First-principles data

Au3CuSn4 in Pmma, no. 51, uniaxial strain ∥ [001]: +1% | DFT (r2SCAN) | electronic density of states near the Fermi level (within about 0.4 eV) 0.344 states/eV per atom
hexagonal Co2Ge in P63/mmc, at 4 GPa | PET-MAD-S 1.6 (machine-learned potential) | V/N 11 Å³ per atom
SnSb2Se2Te2, 2D slab, uniaxial ε = +3.2% along the shortest lattice translation | DFT-PBE | strain-induced change in total energy 4.784 meV per atom | uniaxial stress as force per unit width (positive for tension) 2.201 N/m
AgInAsCl in I212121, no. 24 | DFT-PBE | theoretical direct band gap 0.412 eV
TiNiGe2 in Pmn21, no. 31, uniaxial strain ∥ [100]: -1.5% | DFT-PBEsol | V/N 14 Å³ per atom
TiVO4 in Pc, no. 7, uniaxial strain ∥ [001]: +1.5% | MACE-MPA-0 (machine-learned potential) | strain-induced change in total energy 1.364 meV per atom | σ_uniaxial (tensile > 0) 2.798 GPa
CdSn2ZnO4 in P4mm, no. 99 | PBE+D3(BJ) | heat of formation -1.1 eV per atom
CaFCl in P4/nmm, no. 129 | GW (G0W0 from PBE) | theoretical direct band gap 8.838 eV
Ni4GeSi3 in R3, no. 146 | DFT (LDA) | V/N 11 Å³ per atom
GaAl2N2P in P21, no. 4, uniaxial strain ∥ [100]: +2% | HSE06@PBE | theoretical bandgap energy 3.5 eV
tetragonal potassium niobate | DFT (r2SCAN) (remark: doubtful) | directionally averaged hole effective mass (harmonic mean) 1.496 m_e
In2GaP2As in Imm2, no. 44, biaxial ε_∥ = +1.5%, (001) plane | r²SCAN+D3(BJ) | theoretical direct band gap 0.538 eV
Zr2V3C2N3 in I4mm, no. 107 | DFT-PBE | V/N 11 Å³ per atom
Ta4AsBr in P4mm, no. 99 | DFT-PBE | V/N 21 Å³ per atom
InAuB2C2 in P-3m1, no. 164 | DFT-PBEsol | electronic density of states near the Fermi level (within about 0.2 eV) 0.234 states/eV per atom
Ga2Al2AsSb3 in R3m, -1% biaxial strain in the (0001) plane | DFT-PBEsol | out-of-plane strain normal to (0001) 0.549 %